Calculations on the (130) surface of Sr2BiO4 (Pbam) with r2SCAN meta-GGA yield a surface formation energy of 0.63 J/m². With r2SCAN meta-GGA, we obtain for the LiNbO3-type zinc tin trioxide(01$\bar{1}$2) surface (R3c) (remark: may be polar) a surface formation energy of 1.59 J/m². Calculations on the (105) surface of Tb2Mg (I4/mmm) with r2SCAN meta-GGA (remark: perhaps lowered by a distortion) yield a surface formation energy of 1.01 J/m². With r²SCAN+U, we obtain for the (10-14) surface of LiNbO3-type ZnTiO3 (R3c) a surface formation energy of 1.31 J/m². With r2SCAN meta-GGA, we obtain for the Fe$_{4}$Co$_{3}$Ge(0001) surface (R$\bar{3}$m) a surface formation energy of 1.90 J/m². Calculations on the ZnSnAsP(110) surface (I2$_{1}$2$_{1}$2$_{1}$) with r²SCAN+rVV10 yield a surface formation energy of 0.87 J/m². Calculations on the MgSnAsP(110) surface (I2$_{1}$2$_{1}$2$_{1}$) with r2SCAN meta-GGA yield a surface formation energy of 0.73 J/m². With r2SCAN meta-GGA, we obtain for the ordered Ba$_{0.5}$Sr$_{0.5}$TiO$_{3}$(110) surface (P4mm) a surface formation energy of 1.18 J/m². Calculations on the (116) surface of Fe9ZnGe2 (I4/mmm) with r2SCAN meta-GGA yield a surface formation energy of 1.79 J/m². With r²SCAN+rVV10, we obtain for the ordered Hg$_{0.4}$Cd$_{0.4}$Zn$_{0.2}$Te(30$\bar{2}$) surface (C2) a surface formation energy of 0.34 J/m². Calculations on the (2-1-13) surface of Mo3Se4 (R-3) with r2SCAN meta-GGA yield a surface formation energy of 0.40 J/m². Calculations on the (310) surface of CuN3 (I41/amd) with r²SCAN+rVV10 (remark: perhaps lowered by a distortion) yield a surface formation energy of 0.16 J/m².